Computed values

With B2GP-PLYP-D3(BJ)//ωB97X-D3(BJ), we obtain for the gas-phase dissociative ionization e⁻ + TaCl3I → TaCl3⁺ + I + 2 e⁻ (remark: not checked against measurements) a thermodynamic energy threshold E_thr at 0 K of 10.59 eV.